Simulation summary

formula, symmetry, system, method, remark, B–Si stretching force constant for the nearest Si atom [eV/Å²], B–Si stretching force constant for the 2nd to 3rd nearest Si atoms [eV/Å²], spring constant along the line from boron to the 4th closest silicon atom [eV/Å²]
4H-SiC, P63mc, "B on C's site, 4H polytype, quasi-cubic (k) C site, neutral, 1 unpaired electron", HSE06, "rough, as its electronic state depends on the k-points; the force constants are rough", 14.2, 9.1, 8.1